Simulation summary

r2SCAN predicts that MnPd<sub>5</sub> (P-62m, No. 189) (shear strain of +6.75% between the [1-100] and [11-20] directions) (remark: not the ground state) has a density of states within about 0.2 eV of the Fermi energy of 0.902 states/eV per atom, a spin polarization near E<sub>F</sub> of -28.83 % and a highest spin moment of any atom of 4.213 Bohr magnetons.

LDA gives Hf<sub>2</sub>ZrVN<sub>4</sub> (Pmm2, No. 25) a density of states within about 0.2 eV of the Fermi energy of 0.465 states/eV per atom.

optB88-vdW predicts that Rh<sub>2</sub>PdGa (I4/mmm, No. 139) has a density of states within about 0.2 eV of the Fermi energy of 1.287 states/eV per atom and a mean Fermi velocity ⟨v<sub>F</sub>⟩ of 2.296 10⁵ m/s.

PBEsol predicts that AuInSn (P4/nmm, No. 129) has a density of states within about 0.2 eV of the Fermi energy of 0.371 states/eV per atom, an isotropically averaged Drude plasma energy of 7.631 eV, a basal-plane Drude plasma energy ħω_p of 8.161 eV, a c-axis Drude plasma frequency of 6.440 eV, an orientation-averaged ρλ product of 10.30 10⁻¹⁶ Ω m² and a ρλ figure of merit for basal-plane transport of 9.344 10⁻¹⁶ Ω m².